DFT-LDA predicts that HfMn [P-6m2] has a calculated band gap Eg of 0.00 eV. PBEsol+U predicts that NiAlF5 [C2/m, monoclinic] (+1.6% biaxial strain in the (001) plane) has a calculated band gap Eg of 4.19 eV. DFT (PBEsol) predicts that TiGaO3 [R3c, rhombohedral] has a calculated band gap Eg of 0.00 eV. r2SCAN meta-GGA predicts that MnS2 [Pa-3, cubic] (spins ferromagnetic) (remark: doubtful: so small a gap may close between the k-points) has a calculated band gap Eg of 0.04 eV.